{"formula": "trigonal Ta2SSe3", "sg": "P3m1, no. 156", "xc": "r²SCAN", "remark": "doubtful: it includes the strain energy of another functional's geometry", "ΔEf [eV atom⁻¹]": -0.97}
{"formula": "SrPb3", "sg": "Pm-3m", "xc": "GGA-PBEsol", "ΔEf [eV atom⁻¹]": -0.38}
{"formula": "tetragonal LaLuSc2O6", "sg": "P4/mmm, no. 123", "xc": "r²SCAN", "ΔEf [eV atom⁻¹]": -3.46}
{"formula": "tetragonal NbIrCoAl", "sg": "P4mm, no. 99", "xc": "SevenNet-0 (machine-learned potential)", "ΔEf [eV atom⁻¹]": -0.60}
{"formula": "orthorhombic Hf3WSi8", "sg": "Amm2, no. 38", "xc": "GGA-PBEsol", "ΔEf [eV atom⁻¹]": -0.48}
{"formula": "monoclinic Pt3GeO4", "sg": "Cm, no. 8", "xc": "GGA-PBEsol", "remark": "doubtful: it includes the strain energy of another functional's geometry", "ΔEf [eV atom⁻¹]": -0.17}
{"formula": "Sn2Hg3Zn3S8", "sg": "P3m1", "xc": "PET-OMAD-S (machine-learned potential)", "ΔEf [eV atom⁻¹]": -0.38}
{"formula": "tetragonal FeCo3PtNi3", "sg": "P-4m2, no. 115", "xc": "MACE-MPA-0 (machine-learned potential)", "ΔEf [eV atom⁻¹]": -0.05}
{"formula": "orthorhombic PbGe9", "sg": "Imm2, no. 44", "xc": "GGA-PBE", "ΔEf [eV atom⁻¹]": 0.07}
{"formula": "tetragonal PbTiO3", "measured": "formation enthalpy = -1198.7 kJ/mol (macedonite, 298.15 K)", "xc": "r²SCAN", "ΔEf [eV atom⁻¹]": -2.56}
{"formula": "trigonal HfCrTaN3", "sg": "P3m1, no. 156", "xc": "DFT-LDA", "ΔEf [eV atom⁻¹]": -1.40}
{"formula": "trigonal AgInBr4", "sg": "P3m1, no. 156", "xc": "PBE+D3(BJ)", "ΔEf [eV atom⁻¹]": -0.62}